Computed values

gaseous Ni(iPr-amd), name: (N,N'-diisopropylacetamidinato)nickel
functional: ωB97M-V//ωB97X-D3(BJ)
remark: spin-contaminated; lacks the spin-orbit correction
nickel 4s content of the orbital containing the added electron in the rearranged negative ion: 62 %
nickel 3d content of the orbital containing the added electron in the rearranged negative ion: 13 %
nitrogen 2p content of the orbital containing the added electron in the rearranged negative ion: 5 %
excess-electron orbital weight outside the occupied shells of the isolated atoms (rearranged anion): 16 %
r$_{rms}$ of the excess-electron orbital (rearranged anion): 2.1 Å